Calculated properties

With SevenNet-l3i5 (machine-learned potential), we obtain for orthorhombic SnHgNbTa5 [Pmm2] a Voigt–Reuss–Hill shear modulus of 36.96 GPa, a Hill-averaged Young's modulus of 103.8 GPa, a highest Gamma-point phonon wavenumber of the calculated cell of 190.2 cm^-1, an alloy formation enthalpy from the Pm-3 parent compounds Nb6HgSn and Ta6HgSn of -3.077 meV/atom, a Poisson's ratio (Hill) of 0.405 and a polycrystalline P-wave velocity of 3.997 km/s.
Calculations on tetragonal GaIn4PAs4 [I-4m2] with MACE-MPA-0 (machine-learned potential) yield a Voigt–Reuss–Hill shear modulus of 23.68 GPa, a Hill-averaged Young's modulus of 62.37 GPa, an elastic stiffness coefficient c11 of 94.41 GPa, an elastic stiffness coefficient c12 of 27.44 GPa, an elastic stiffness coefficient c13 of 47.88 GPa and an elastic stiffness coefficient c33 of 75.37 GPa.
Calculations on monoclinic Zr3TiHf2N4 [Cm] with PET-OMat-S (machine-learned potential) yield a Voigt–Reuss–Hill shear modulus of 69.23 GPa, a Hill-averaged Young's modulus of 183.8 GPa, a highest Gamma-point phonon wavenumber of the calculated cell of 527.3 cm^-1, an alloy formation enthalpy from the Cm parent compounds Hf3Zr3N4 and Ti3Zr3N4 of -9.316 meV/atom, a Poisson's ratio (Hill) of 0.327 and a polycrystalline P-wave velocity of 5.551 km/s.
With MACE-MPA-0 (machine-learned potential), we obtain for trigonal Ga4InAl3O12 [P-3m1] a Voigt–Reuss–Hill shear modulus of 75.43 GPa, a Hill-averaged Young's modulus of 199.2 GPa, a highest Gamma-point phonon wavenumber of the calculated cell of 689.0 cm^-1, a Poisson's ratio (Hill) of 0.320, a polycrystalline P-wave velocity of 7.378 km/s and a polycrystalline shear wave velocity of 3.792 km/s.
Calculations on Fe4CoNi3 [Cmmm] with PBEsol yield a Voigt–Reuss–Hill shear modulus of 90.05 GPa, a Hill-averaged Young's modulus of 234.7 GPa, a maximum local spin moment of 2.511 Bohr magnetons and a Poisson's ratio (Hill) of 0.303.
Calculations on trigonal Mg5CdSe6 [P3m1] with SevenNet-0 (machine-learned potential) yield a Voigt–Reuss–Hill shear modulus of 18.33 GPa, a Hill-averaged Young's modulus of 48.56 GPa, an elastic stiffness coefficient c11 of 73.57 GPa, an elastic stiffness coefficient c12 of 37.05 GPa, an elastic stiffness coefficient c13 of 30.42 GPa and an elastic stiffness coefficient c33 of 73.72 GPa.
Calculations on tetragonal In5As4Sb [I-4m2] with MACE-MPA-0 (machine-learned potential) yield a Voigt–Reuss–Hill shear modulus of 19.18 GPa, a Hill-averaged Young's modulus of 50.88 GPa, an elastic stiffness coefficient c11 of 80.79 GPa, an elastic stiffness coefficient c12 of 24.38 GPa, an elastic stiffness coefficient c13 of 41.68 GPa and an elastic stiffness coefficient c33 of 62.73 GPa.
Calculations on orthorhombic SnNiCu2 [Pmn21] with MACE-MPA-0 (machine-learned potential) yield a Voigt–Reuss–Hill shear modulus of 44.02 GPa and a Hill-averaged Young's modulus of 118.3 GPa.
With MACE-MPA-0 (machine-learned potential), we obtain for orthorhombic GaAlNP [Pmn21] a Voigt–Reuss–Hill shear modulus of 43.11 GPa, a Hill-averaged Young's modulus of 111.0 GPa, a highest Gamma-point phonon wavenumber of the calculated cell of 521.5 cm^-1, an alloy formation enthalpy from the Pmn21 parent compounds Ga2NP and Al2NP of 44.48 meV/atom, a Poisson's ratio (Hill) of 0.287 and a theoretical Vickers hardness (Hv, empirical model) of 6.510 GPa.
With SevenNet-0 (machine-learned potential), we obtain for trigonal In2AlY3N6 [P3m1] a Voigt–Reuss–Hill shear modulus of 35.94 GPa, a Hill-averaged Young's modulus of 97.68 GPa, an elastic stiffness coefficient c11 of 171.8 GPa, an elastic stiffness coefficient c12 of 92.82 GPa, an elastic stiffness coefficient c13 of 91.47 GPa and an elastic stiffness coefficient c33 of 146.3 GPa.
With PBEsol, we obtain for diamond cubic elemental silicon [Fd-3m] a Voigt–Reuss–Hill shear modulus of 61.19 GPa, a Hill-averaged Young's modulus of 150.7 GPa, an elastic stiffness coefficient c11 of 156.1 GPa, an elastic stiffness coefficient c12 of 62.38 GPa, an elastic stiffness coefficient c44 of 73.14 GPa and a Poisson's ratio (Hill) of 0.232. As measured, it has a shear modulus of 66.6 GPa (isotropic aggregate from single-crystal elastic constants), a Young's modulus of 170 GPa (single crystal, LSI chip), a C11 of 166 GPa (single crystal, 300 K), a C12 of 65 GPa (cubic, single crystal), a C44 of 79.56 GPa (cubic, single crystal) and a Poisson's ratio of 0.28 (298 K).
Calculations on rhombohedral Cd2AsBr [R3m] with PBE+D3(BJ) (remark: doubtful) yield a Voigt–Reuss–Hill shear modulus of 4.20 GPa, a Hill-averaged Young's modulus of 12.02 GPa, an elastic stiffness coefficient c11 of 52.96 GPa, an elastic stiffness coefficient c12 of 48.47 GPa, an elastic stiffness coefficient c13 of 12.59 GPa and an elastic stiffness coefficient c33 of 33.86 GPa.